Calculated properties

GeSiO4 (No. 65), uniaxial strain ∥ [001]: +2%, transverse dimensions constant by PET-OMat-S (machine-learned potential) → lowest zone-center optical phonon frequency (negative if imaginary) 164.7 1/cm
CuAuMg6 (No. 123) by WC → calculated band gap Eg 0.00 eV